Computed values

## β-Ga2O3 (C2/m), S on O's site, charge +3, spin 1/2, on the O site with 3 Ga at a mean 1.91 Å, about C1 symmetry, nucleus: Ga with 3 O at 1.78 to 1.81 Å and 1 S at 2.36 Å, 2.36 Å from the atom with the most spin
HSE06 hybrid DFT results
remark: this charge is never the stable one; the isotropic part lacks core polarization
gallium-69 contact hyperfine constant: -26.1 MHz
dipolar hyperfine coupling T(⁶⁹Ga) (A∥ = A_iso + 2T): -0.75 MHz

## alpha-GaN, vacancy–indium complex (V_N–In_Ga), charge 0, spin 1/2, about Cs symmetry, nucleus: Ga with 3 N at 1.95 Å, with the most spin
r2SCAN on HSE06 geometries results
remark: the isotropic part lacks core polarization; in a test radical the isotropic part was over 25% off the all-electron value
gallium-69 contact hyperfine constant: 1265 MHz
dipolar hyperfine coupling T(⁶⁹Ga) (A∥ = A_iso + 2T): 57.2 MHz

## zinc-blende GaAs, interstitial titanium atom, charge +2, spin 1, about C3v symmetry, nucleus: Ga with 4 As at 2.36 to 2.53 Å and 1 Ti at 2.71 Å, 2.71 Å from the atom with the most spin
r2SCAN on HSE06 geometries results
remark: the isotropic part lacks core polarization; in a test radical the isotropic part was over 25% off the all-electron value
gallium-69 contact hyperfine constant: -12.9 MHz
dipolar hyperfine coupling T(⁶⁹Ga) (A∥ = A_iso + 2T): -0.03 MHz